PBEsol gives W₂Ca₃N₆ in I4/mmm ((001) in-plane biaxial strain of +2%, no out-of-plane cell relaxation) an average DOS within approximately ±0.4 eV of the Fermi level of 0.094 states/eV per atom, a strain energy of 12.95 meV/atom and an average in-plane stress (σ_xx + σ_yy)/2 (tensile > 0) of 7.731 GPa.
r²SCAN predicts that CaCuBi in Pnma (remark: doubtful: it relaxed to a cell whose proportions differ from the given one's by over 8%) has an average volume per atom of 25 Å³/atom.